We ran BEEF-vdW on In substituting for Zn in LaAuZnAs2 (P3m1) (1 in 9) (remark: doubtful: it includes the strain energy of another functional's geometry) and found that its substitution energy is 0.56 eV. We ran PBEsol on selenium-site phosphorus (site 3 of 3) in ordered LiTaSe₁.₅S₀.₅ (#156) (1 in 12) and found that its substitution energy is 0.69 eV. When gallium-site aluminum (site 3 of 7) in Ga₁₃Mg₃ (#38) (1 in 26) is calculated with PBEsol, the substitution energy is 0.10 eV. When Zn substituting for Au in CsRb2Au3As2 (R-3m) (1 in 12) is calculated with HSE06 (remark: doubtful: it includes the strain energy of another functional's geometry), the substitution energy is 1.12 eV. We ran LDA on tellurium-site iridium (3-fold site) in Ga₂Te₅ (#87) (1 in 20) (remark: doubtful: it includes the strain energy of another functional's geometry) and found that its substitution energy is 2.07 eV. When copper-site manganese in BiCu₄Mg (#216) (1 in 16) is calculated with PBEsol (remark: doubtful), the substitution energy is 0.76 eV. We ran MACE-MPA-0 (machine-learned potential) on nickel-site beryllium in NiSi₂ (#225) (1 in 8) and found that its substitution energy is 2.26 eV. We ran PBEsol on Sb substituting for Sn (site 3 of 3) in ScMn6Sn6 (P6/mmm) (1 in 18) and found that its substitution energy is -0.25 eV. We ran r2SCAN on nickel-site platinum in In₂Ni₃Se₂ (#166) (1 in 12) and found that its substitution energy is -0.27 eV. When P substituting for Te (site 4 of 8) in Hg7ZnTe8 (Pm) (1 in 16) is calculated with PBEsol, the substitution energy is 0.85 eV. We ran HSE06 on Se substituting for Cl (6-fold site) in Cs2ScCl5 (P4/mmm) (1 in 20) (remark: doubtful: it includes the strain energy of another functional's geometry) and found that its substitution energy is 3.01 eV. When chromium-site molybdenum in CrPdO₄ (#109) (1 in 4) is calculated with PBEsol, the substitution energy is -0.60 eV.